Computed values

[Stillinger-Weber (force field)] Hg4ZnS5 (space group R3m), -2.4% biaxial strain in the (10-10) plane: energy relative to the unstrained cell = 10.18 meV/atom, mean in-plane stress, positive in tension = -2.886 GPa